Calculated properties

Q: What does DFT (PBEsol) give for sodium niobate (NaNbO3) (#38) ([010] axis strained uniaxially by -3%)?
A: The longest distance from Nb to its first shell of neighbours is 2.088 Å and the mean transverse strain is 0.903 %.